Simulation summary

normal spinel Al2MgO4, Pb(Mg) defect by r²SCAN => Bader charge of the Pb atom (defect charge +2) 2.12 e, Bader charge of the Pb atom (defect charge +1) 1.70 e, Bader charge of the Pb atom (defect charge 0) 1.37 e